Calculated properties

orthorhombic TiW4 (Fmmm, no. 69), -1.6% biaxial strain in the (001) plane by PET-OMat-S (machine-learned potential) => ΔE vs. the undeformed cell 10.94 meV/atom, mean in-plane stress σ_∥ (positive = tensile) -7.018 GPa
tetragonal InLiSe (P4/mmm, no. 123) by r²SCAN => computed band gap 0.0 eV
rutile-type ZrO2 (P4_2/mnm, no. 136), -2.25% biaxial strain in the (001) plane, other dimensions held by rigid-ion Morse (force field) => ΔE vs. the undeformed cell 25.19 meV/atom, mean in-plane stress σ_∥ (positive = tensile) -14.82 GPa
monoclinic In2As3Al3N8 (Pm, no. 6) by PET-OMat-S (machine-learned potential) => E_f -0.2 eV/atom